First-principles data

α-GeTe [R3m], Sb substituting for Te, 1 in 16
functional: MACE-MPA-0 (machine-learned potential)
energy of substitution: 0.69 eV

trigonal SnTiTe₄ [P3m1, no. 156], In-for-Sn substitution, substituted fraction x = 1/4
functional: PBE+D3(BJ)
energy of substitution: -0.07 eV

HfZr2Se6 [P-1], Bi substituting for Hf, 1 in 4
functional: PBE+D3(BJ)
remark: doubtful
energy of substitution: 3.55 eV

Sr2ZrTiO6 [I4/m], La substituting for Sr, 1 in 6
functional: AM05
remark: doubtful: it includes the strain energy of another functional's geometry
energy of substitution: -0.19 eV

m-hafnium oxide, N-for-O substitution (3-fold site), substituted fraction x = 1/16
functional: DFT-PBE
energy of substitution: 5.38 eV

tetragonal AlLaSi [I4₁md, no. 109], Ge-for-Si substitution, substituted fraction x = 1/10
functional: DFT-PBEsol
energy of substitution: -0.12 eV

rhombohedral NbTi₃CN₃ [R3m, no. 160], Mn-for-Ti substitution (site 1 of 3), substituted fraction x = 1/12
functional: MACE-MPA-0 (machine-learned potential)
energy of substitution: 3.24 eV

rhombohedral Ag₄SrSb₂ [R-3m, no. 166], Bi-for-Sb substitution, substituted fraction x = 1/8
functional: DFT-PBEsol
energy of substitution: 0.39 eV

w-BN [P63mc], C substituting for N, 1 in 18
functional: DFT-r2SCAN
energy of substitution: 4.65 eV

cubic Zn₇Mo [Fm-3m, no. 225], Ag-for-Zn substitution (next to 12 Zn), substituted fraction x = 1/28
functional: DFT-PBEsol
energy of substitution: -0.19 eV

monoclinic Mo₃WN₄ [Cm, no. 8], Zr-for-W substitution (site 1 of 2), substituted fraction x = 1/4
functional: DFT-PBEsol
energy of substitution: -2.14 eV

rhombohedral FeNi [R-3m, no. 166], Zn-for-Ni substitution, substituted fraction x = 1/16
functional: DFT-PBEsol
energy of substitution: 0.02 eV

monoclinic PtHfS₂Te₂ [Pm, no. 6], Se-for-S substitution (next to 1 Hf and 2 Pt), substituted fraction x = 1/8
functional: rev-vdW-DF2
energy of substitution: 0.22 eV

monoclinic AlIn₄AsSb₄ [Cm, no. 8], Mg-for-In substitution (site 1 of 4), substituted fraction x = 1/12
functional: DFT-PBEsol
energy of substitution: 0.10 eV

cubic Cu₂Mg [Fd-3m, no. 227], Ni-for-Cu substitution, substituted fraction x = 1/16
functional: SevenNet-l3i5 (machine-learned potential)
energy of substitution: -0.20 eV

MoSeTe [P63mc], P substituting for Te, 1 in 8
functional: rev-vdW-DF2
energy of substitution: 0.44 eV

orthorhombic InScYN₃ [Imm2, no. 44], Al-for-In substitution, substituted fraction x = 1/5
functional: DFT (LDA)
remark: doubtful: it includes the strain energy of another functional's geometry
energy of substitution: -2.10 eV

epsilon-zirconium dihydride, O-for-H substitution, substituted fraction x = 1/32
functional: DFT (LDA)
remark: doubtful: it includes the strain energy of another functional's geometry
energy of substitution: -3.99 eV

monoclinic TaS3 [P21/m], Se substituting for S (site 6 of 9), 1 in 36
functional: DFT-r2SCAN
remark: doubtful: it includes the strain energy of another functional's geometry
energy of substitution: 0.49 eV

SnSi5Ge5C [Pm], Sb substituting for Si (site 1 of 5), 1 in 10
functional: DFT-r2SCAN
energy of substitution: -0.32 eV

ZnHgSTe [Pmm2], As substituting for Te, 1 in 8
functional: MACE-MPA-0+D3(BJ) (machine-learned potential)
energy of substitution: 0.46 eV

Sn2Si3Ge5 [I-4m2], B substituting for Si (site 1 of 2), 1 in 9
functional: DFT-r2SCAN
remark: doubtful: it includes the strain energy of another functional's geometry
energy of substitution: 1.13 eV

4H-silicon carbide, N-for-C substitution (site 1 of 2), substituted fraction x = 1/16
functional: DFT (LDA)
energy of substitution: -0.71 eV

Hf2Au [I4/mmm], V substituting for Hf, under -0.75% of biaxial strain in the (001) plane, 1 in 18
functional: DFT-PBEsol
energy of substitution: 1.29 eV

AuBe5-type Ni₅Hf, Pt-for-Ni substitution (16-fold site), substituted fraction x = 1/20
functional: DFT-PBE
remark: doubtful: it includes the strain energy of another functional's geometry
energy of substitution: -1.04 eV

tetragonal Al₆NbTa [P4/mmm, no. 123], W-for-Nb substitution, substituted fraction x = 1/4
functional: r2SCAN+rVV10
remark: doubtful: it includes the strain energy of another functional's geometry
energy of substitution: 1.33 eV

Zr3VC4 [Pm-3m], Mo substituting for V, 1 in 4
functional: rev-vdW-DF2
remark: doubtful: it includes the strain energy of another functional's geometry
energy of substitution: 0.23 eV

NiFeSb [R3m], Ag substituting for Ni, 1 in 8
functional: PET-OMat-S (machine-learned potential)
remark: doubtful
energy of substitution: 1.71 eV

Zn2SSe [P3m1], Cl substituting for Se (site 2 of 2), 1 in 8
functional: DFT-PBEsol
energy of substitution: 1.25 eV

Hf3As2S3 [P-62m], Si substituting for As, 1 in 6
functional: DFT-PBE
energy of substitution: 1.29 eV

orthorhombic WSiGe [Pmmn, no. 59], Zr-for-W substitution (next to 6 Ge and 4 Si), substituted fraction x = 1/8
functional: DFT-r2SCAN
energy of substitution: -0.79 eV

In3AlP4 [P-42m], Pb substituting for Al, under -2.4% of biaxial strain in the (001) plane, 1 in 4
functional: r2SCAN+rVV10
energy of substitution: 2.68 eV